{"compound": "monoclinic ZrO2", "system": "diffusion of interstitial As, path: the lowest for long-range travel within one plane, charge -1", "method": "r2SCAN", "remark": "not checked against measurements", "lowest eigenvalue of the saddle-point elastic dipole tensor relative to the orientation-averaged ground state (positive for lattice expansion) [eV]": 3.8, "intermediate principal value of the saddle-point elastic dipole tensor relative to the orientation-averaged ground state (positive = expansive) [eV]": 14.1, "largest principal value of the saddle-point elastic dipole tensor relative to the orientationally averaged ground-state dipole tensor (positive for lattice expansion) [eV]": 31.3}
{"compound": "hydroxylated α-cristobalite SiO2(101) with 4.9 single silanols per nm²", "system": "reaction O-SiH(NMe2)2* + H2O → O-SiH(NMe2)(OH)* + HNMe2 (co-reactant's ligand exchange; following O-H* + SiH(NMe2)3 → O-SiH(NMe2)2* + HNMe2; the grafted Si is bonded to one O of the surface), 1.63 nm² cell", "method": "r2SCAN+rVV10", "remark": "other bonds change too", "zero-point vibrational energy (ZPVE) correction to the reaction energy between separated reactants and separated products [eV]": 0.06}